At the PBEsol level, a rutile-based superlattice of TiO$_{2}$ and SnO$_{2}$ layered parallel to the (100) plane (2 and 2 cation planes in turn, stress-free, space group Pc, the ideal rutile cell's axes) (remark: the same calculation in PBEsol on the r2SCAN+rVV10 structure missed its lab check) shows an optical relative permittivity parallel to a of 5.32, a b-axis optical permittivity of 5.53 and a cc component of the high-frequency dielectric tensor ε$_{∞}$ of 6.00.

According to PBEsol, rutile TiO$_{2}$ with 1 Ti replaced by Ba and 2 by Ta in a supercell of 16 formula units (lowest arrangement found, stress-free, space group P1, the ideal rutile cell's axes a ≤ b) (remark: the same calculation in PBEsol on the r2SCAN+rVV10 structure missed its lab check; the rutile cell is partly reconstructed; the rutile cell can't hold a distortion that may lower it) has an optical relative permittivity parallel to a of 6.40, a b-axis optical permittivity of 6.44 and a cc component of the high-frequency dielectric tensor ε$_{∞}$ of 7.43.